Compound, Symmetry, Method, Electronic dielectric constant, Frequency of the lowest-lying optic mode at the zone centre [cm-1], top of the phonon spectrum at Γ with the LO–TO correction applied [cm-1]
La3InO6, Cmc21, r²SCAN, 4.21, 57, 610